Task: estimate the DD-PBE0 on HSE06 geometries result for P replacing O (P$_{O}$) in α-quartz O$_{2}$Si (charge 0, spin 1/2, about C1 symmetry, nucleus: P with 2 Si at 2.16 to 2.17 Å, part of the defect and with the most spin).
Answer: net unpaired spin inside the atomic Voronoi polyhedron 0.804 electrons

Task: estimate the ωB97M-V/C-PCM//B3LYP-D4 result for the aqueous cleavage of the Si-O bond of Si(CH=CH2)(OH)2-OSiH3 (a cluster model of a low-k film or a silane's monolayer) by water (microsolvated by 3 additional waters, in pure water, associative channel) (remark: this method missed its lab check).
Answer: ΔG(separated reactants → reactant complex) at 25 °C 11.2 kJ/mol, G$_{rel}$ of the intermediate (adduct, 25 °C, separated reactants as reference) 104.7 kJ/mol and relative Gibbs energy of the post-reaction complex (25 °C, separated reactants as zero) 28.2 kJ/mol

Q: What does TASK on r²SCAN geometries give for 3C-SiC (F-43m) containing 3.0×10²¹ cm⁻³ of substitutional B_Si (6.25% of the Si sublattice) (neutral dopants arranged periodically, fixed undoped r2SCAN cell, without spin-orbit interaction) (remark: the same calculation in HSE06 missed its lab check)?
A: The optical (conductivity) effective mass of holes is 0.684 m_e and the intraband plasma frequency is 2.47 eV.

Q: What does PBE0-D3(BJ) on r²SCAN+rVV10 geometries give for the reaction Si-CH3 + NH3 → Si-NH2 + CH4 of one molecule with one Si-CH3 bond in amorphous SiC:H with a hydrogen content of 42 at.% (simulation cell Si$_{40}$C$_{44}$H$_{60}$) (at one 1.87 Å bond picked for a low transition state, with the attacked Si bonded to 1 H and 3 C, and the leaving C to 3 H and 1 Si at angles of 107°, 112° and 114° to the bond) (remark: barely checked against measurements; the glass is a bond-switching model; probably about 0.2 eV too low, to judge by coupled cluster on molecules)?
A: The E$_{TS}$ (vs. free gas + empty glass) is 1.83 eV and the activation energy relative to the molecule's lowest-energy state next to the bond is 1.90 eV.

Q: What does HSE06 on r²SCAN geometries give for an H atom (neighbours In at 1.81 Å (which has 4 O), In at 2.08 Å (4 O); nearest O at 2.61 and 2.72 Å) at an O vacancy holding one H (charge +1; as H on metal; the missing O was bonded to 2 In and 1 Zn; nearest metals In at 1.9 Å, In at 2.0 Å, In at 3.2 Å, Zn at 3.4 Å and In at 3.4 Å) in low-density a-InGaZnO$_{4}$ model with ρ = 5.53 g·cm⁻³ (remark: such values missed their lab check, which had only other elements; a learned potential made the glass; includes a lasting rearrangement of the glass)?
A: The electric quadrupole coupling constant C_Q of the ²H nucleus is 0.062 MHz and the quadrupolar asymmetry is 0.18.

Q: What does RPBE on rescaled rev-vdW-DF2 geometries give for substitutional B on the Ni site 4.4 Å below the Ni-terminated δ-Ni$_{2}$Si(100) surface (b < a < c setting) (remark: the same calculation in rev-vdW-DF2 missed its lab check on pure metals; the clean slab may be magnetic)?
A: The incorporation energy of B in place of Ni (B supplied by gaseous BH$_{3}$ minus 3/2 H$_{2}$, removed atom added to the ferromagnetic Ni crystal) is 1.79 eV.

Task: estimate the r²SCAN+rVV10 result for the reaction OH(surface) + 1/2 Cl2(g) → Cl(surface) + 1/2 O2(g) + 1/2 H2(g) on hydroxylated α-Al$_{2}$O$_{3}$(0001) with 15.3 bridging OH/nm², after substitution of 0.7 OH/nm² by Cl (1.37 nm² surface cell) (remark: not checked against measurements).
Answer: average reaction energy from zero to this coverage 1.88 eV

Task: estimate the DFT-HSE06 result for a regular C-C bond near the interface of SiO2 on the polar faces of 4H-SiC (model 4) (1.1 Å into the 4H-SiC from interface 1, the Si face, (0001), of 4H-SiC against SiO2, at a site bonded to 1 C + 3 Si) (remark: one site in one model).
Answer: net magnetic moment (spin only) in charge state -1 1 Bohr magnetons, d(C–C), shortest across the vacancy in the -1 charge state 2.59 Å and maximum Hirshfeld spin moment on a single atom (C), charge state -1 0.48 Bohr magnetons

Task: estimate the PBEsol on r²SCAN geometries result for Ga on Ni's site at the antiphase boundary on (112) in intermetallic NiAl [Pm-3m] (1/2[11-1] translation across the fault plane) (remark: not checked against measurements).
Answer: segregation energy at the site closest to the fault plane (negative = bound) -0.940 eV

Task: estimate the r²SCAN+rVV10//rev-vdW-DF2 result for the reaction CHCHCH* → CHCHC* + H* on N/Ti-terminated TiN(100) (remark: the same calculation in rev-vdW-DF2 missed its lab check).
Answer: forward barrier E$_{a}$,fwd, referenced to the adsorbed reactant 1.30 eV

Q: What does RPBE//rev-vdW-DF2 give for the reaction HCO* → CO* + H* on Ru(10-11)?
A: The forward barrier E$_{a}$,fwd, referenced to the adsorbed reactant is 0.52 eV.

Task: estimate the ωB97M-V//r²SCAN+rVV10 result for the reaction O-Hf(NMe2)3* → O-Hf(NMe2)(NMeCH2)* + HNMe2 (hydrogen transfer between ligands; following O-H* + Hf(NMe2)4 → O-Hf(NMe2)3* + HNMe2; the grafted Hf is bonded to two O of the surface) on hydroxylated m-HfO$_{2}$(-111) with 2.3 terminal and 2.3 bridging OH groups per nm² (1.31 nm² surface cell) (remark: not checked against measurements).
Answer: reaction energy to the separated products 2.40 eV, energy change of reaction up to the adsorbed products 1.07 eV and desorption energy of the gaseous product 1.33 eV

Task: estimate the rev-vdW-DF2//r²SCAN+rVV10 result for the etch step HF(g) → F (on 1 Ti) + H (on 1 O) (HF splitting its H-F bond, starting over Ti and O) on hydroxylated anatase TiO$_{2}$(001), with 4.7 terminal OH per nm² (1.28 nm² surface cell) (remark: not checked against measurements).
Answer: E(TS) − E(adsorbed state) 0.16 eV, E$_{TS}$ relative to the separated reactants -0.12 eV and energy barrier for the back reaction 0.32 eV

Q: What does PBE0-D3(BJ)/SMD//B3LYP-D4 give for the hydrolysis of the Si-Si bond in SiH$_{2}$(OH)-SiH$_{3}$ (a cluster model of silicon) in aqueous solution (adduct-free direct route in pure H₂O, 3 explicit waters in addition to the reactants) (remark: this method missed its lab check)?
A: The Δ‡G at 25 °C (greatest increase from the reactants or any preceding local minimum) is 101.2 kJ/mol and the common logarithm of the transition-state theory (TST) rate per bond per second in pure water at 25 °C is -4.9.

Q: What does r²SCAN+rVV10 give for HfO$_{2}$:(Al,F) in the polar Pca2₁ phase, 3.12% cation-site Al and 1.56% anion-site F (fully relaxed, single Hf$_{31}$AlO$_{63}$F SQS)?
A: The CN_eff(F) is 2.1 and the mean bond distance of F to its bonded neighbours is 2.116 Å.

Q: What does LC-ωPBE-D3(BJ)/SMD//B3LYP-D4 with no outer waters give for the aqueous conversion of [Co(C3H4N2)(OH)(H2O)4]⁺ (octahedral, quartet, ligand bound by 1 ring N, protonated at ring N) to [Co(C3H4N2)(OH)(H2O)2]⁺ (tetrahedral, quartet, ligand bound by 1 ring N, protonated at ring N) (balanced by liquid water; ligand, in any protonation state: imidazole) (remark: not checked against measurements)?
A: The standard Gibbs energy difference (products − reactants) at 25 °C is -13.6 kJ/mol.

Q: What does B3LYP-D4/C-PCM give for the second transition state in the aqueous cleavage of the Si-N bond of Si(OH)3-NHSi(OH)3 (a cluster model of silicon nitride) by F⁻ (3 further explicit waters, etchant at 1 mol/L, associative path; at this point: H transfer)?
A: The Si–N distance to the leaving group is 1.916 Å and the magnitude of the unstable-mode frequency is 1023 cm-1.

Q: What does LAK + Landauer transport give for H in the Σ = 5 (210) symmetric tilt boundary of fcc Ir, tilt axis [001] (interstitial site, solute coverage 6.05 atoms/nm²) (remark: the same calculation in r2SCAN missed its lab check on pure metals' clean boundaries)?
A: The ΔRA relative to the clean boundary is -0.024 fΩ m², the resistance-area product is 0.463 fΩ m², the mean electron reflection probability is 48.3 % and the Landauer conductance per unit area is 1.045 ×10¹⁵ S/m².

Q: What does HSE06 ΔSCF on r²SCAN geometries give for a Ga atom (neighbours O at 1.88, 1.91, 1.97 and 2.00 Å; H at 1.75 Å; nearest metal Zn at 2.71 Å; 1.75 Å from the defect) at interstitial H (charge -1; as H on metal; nearest metals Ga at 1.8 Å, Zn at 1.9 Å, In at 2.0 Å, Ga at 3.3 Å and Zn at 3.7 Å) in a-InGaZnO (In:Ga:Zn = 2:2:1) (remark: not checked against measurements; a learned potential made the glass; usually not the lowest form at this charge; without the cell's charged background, about 0.2 eV higher per unit of positive charge)?
A: The Ga 2p BE shift vs. mean Ga BE of the defect-free film is 0.26 eV.

Q: What does r²SCAN ΔSCF on r²SCAN+rVV10 geometries give for a surface Si atom (bonded to 6 Ni, and to Si of the adsorbate; 1.4 Å below the adsorbate-free surface's top heavy atom) beside reacted SiH2 (split into SiH (on Ni and Si) and H (on Ni)) on NiSi(010) (clean surface, Pnma indexing, b = shortest axis) (areal coverage of 0.89 per square nanometer) (remark: its lab check passed, but had no case like this; the thin slab distorts; the surface is metastable, as it has a lower form; other products may be lower)?
A: The Si 2p3/2 binding energy (referenced to the Fermi level, calibrated to one measured line) is 99.43 eV, the Si 2p3/2 core-level shift with respect to the substrate line is -0.14 eV, the initial-state part of BE(Si 2p3/2) − BE(substrate Si 2p3/2) is -0.17 eV and the screening component of the substrate-referenced silicon 2p3/2 binding-energy shift is 0.03 eV.

Task: estimate the r²SCAN-D4//ωB97X-D3(BJ) result for gaseous Cu(CO)⁻ (singlet, in loosely held pieces, anion of: carbonylcopper) (remark: a ground state's spin is unsure).
Answer: triplet energy relative to the singlet (without ZPE) -0.06 eV

Q: What does TASK on r²SCAN geometries give for GaAs (F-43m) with a substitutional silicon concentration of 1.4×10²¹ cm⁻³ (6.25% of the arsenic sublattice) (neutral dopants arranged periodically, fixed undoped r2SCAN cell, without spin-orbit interaction) (remark: not checked against measurements)?
A: The zone-folding-corrected Fermi velocity ratio v$_{F}$(doped)/v$_{F}$(undoped band) is 1.02, the band-unfolding weight on the Fermi surface is 83 %, the Si character of the band at the Fermi surface is 7.9 % and the contribution of the replaced host atom to the band at the Fermi surface before doping is 4.5 %.

Task: estimate the r²SCAN+rVV10 result for CH$_{4}$ adsorbed on an amorphous Si$_{3}$N$_{4}$ surface carrying 4.3 NH$_{2}$ and 4.3 NH groups per nm² (adsorbed without dissociation, 0.86/nm²) (remark: one small patch, and a learned potential made the glass; the surface is metastable, as it has a lower form).
Answer: surface preparation energy (distortion to the adsorption geometry) 0.00 eV, adsorbate distortion energy 0.00 eV, adsorbate-surface interaction energy E$_{int}$ at the adsorbed geometry -0.20 eV, nonlocal vdW term of the adsorption energy -0.12 eV, zero-point vibrational energy difference upon adsorption 0.03 eV and largest harmonic wavenumber of the adsorbed species 3134 cm-1

Task: estimate the DFT (LDA) result for the polar Pca2₁ phase of Hf$_{0.5}$Zr$_{0.5}$O$_{2}$ with 6.25 cat.% Ga and compensating vacancies on 1.56% of O sites (ε$_{xx}$ = ε$_{yy}$ = +1% referred to the polar phase's (111) plane, this phase's own lowest-energy orientation, one SQS realization, Hf$_{15}$Zr$_{15}$Ga$_{2}$O$_{63}$) (remark: not checked against measurements).
Answer: calculated band gap E$_{g}$ (counting any defect levels) 3.52 eV

Q: What does RPBE on rescaled r²SCAN geometries give for interstitial H in RhSi [Pnma] (another low site, H next to 2 Rh and 2 Si, 1.55 Å from the nearest ideal Rh site) (remark: not checked against measurements)?
A: The energy relative to the most stable r2SCAN site (H with 3 Rh and 3 Si neighbors) excluding zero-point energy is 0.11 eV.

Q: What does HSE06 on r²SCAN geometries give for an O atom (bonded to 2 Ga and 1 Zn at 1.81 to 1.94 Å) in a-InGaZnO (In:Ga:Zn = 1:4:1) (sample 2, generated by quenching, no defect introduced) (remark: such values missed their lab check; a learned potential made the glass)?
A: The nuclear quadrupole coupling constant C_Q of ¹⁷O is 5.02 MHz.

Q: What does optB88-vdW//rev-vdW-DF2 give for the surface reaction Al(CH$_{3}$)$_{2}$ClF* + TiF$_{3}$* ⟶ Ti(CH$_{3}$)F$_{3}$* + Al(CH$_{3}$)ClF* on the Al-terminated Al$_{3}$Ti(110) slab (remark: the same calculation in rev-vdW-DF2 missed its lab check; a lower minimum lies just before the saddle)?
A: The transition-state energy relative to the separately adsorbed reactants is 1.18 eV.

Q: What does DFT-PBEsol give for V$_{Ge}$-mediated Ti$_{Ge}$ diffusion in argutite (GeO$_{2}$) (path: the lowest for long-range travel along one line, charge -4) (remark: a rival form or path lies close; not checked against measurements)?
A: The ΔV$_{m}$ (> 0 if the migration barrier rises under compression) is 2.7 Å³, the rate of change of the diffusion barrier with equibiaxial tensile strain in the (001) plane is -33 meV/%, the minimum strain derivative of the migration barrier over orientations, uniaxial stress along [100] (tensile strain positive) is -120 meV/% and the upper limit over orientations of the slope of hopping barrier versus tensile strain, uniaxial loading along [100] is 103 meV/%.

Task: estimate the B3LYP-D4/C-PCM with no outer waters result for the aqueous [NiF$_{3}$(H$_{2}$O)$_{3}$]⁻ ion (triplet state, octahedral geometry).
Answer: minimum bond length r$_{min}$(Ni–F) 1.985 Å, largest nickel–fluorine bond distance 2.005 Å, shortest Ni–O(water) distance 2.155 Å and longest Ni–OH2 bond length 2.183 Å

Q: What does ωB97M-V//ωB97X-D3(BJ) give for the gas-phase protolysis WCl6 + (CH3)2NNH2 → W(CH3N(CH3)NH)Cl5 + HCl?
A: The κ$_{Eckart}$ (highest TS, 100 °C) is 1, the κ$_{Eckart}$ (highest TS, 200 °C) is 1, the κ$_{Eckart}$ (highest TS, 300 °C) is 1 and the κ$_{Eckart}$ (highest TS, 400 °C) is 1.

Task: estimate the r²SCAN + T-matrix and Boltzmann transport result for Y replacing Zn (Y$_{Zn}$) in wurtzite OZn (charge state +1, free-carrier scattering neglected, defect concentration 1 × 10²⁰ cm⁻³, directionally averaged) (remark: this method missed its lab check on dopants that give free carriers; the defect's scattering is probably a little low).
Answer: κ$_{L}$ at 200 K 44.0 W/(m·K), κ$_{L}$ at 400 K 23.4 W/(m·K) and κ$_{L}$ at 600 K 15.5 W/(m·K)

Q: What does scalar-relativistic r²SCAN give for an isolated neutral V–W atom pair (head-on approach along the lowest potential curve found, at the stated c.m. energy) (remark: not checked against measurements)?
A: The distance of closest approach at 300 eV is 0.835 Å, the distance of closest approach at 1000 eV is 0.625 Å and the distance of closest approach at 3000 eV is 0.4497 Å.